Simulation summary

Calculations on NbCo2 (P63/mmc) (-0.8% biaxial strain in the (0001) plane) with HSE06 (remark: doubtful) yield a net magnetization of 1.40 Bohr magnetons per atom.
With PBEsol, we obtain for GdLiS2 (R-3m) a net magnetization of 1.75 Bohr magnetons per atom.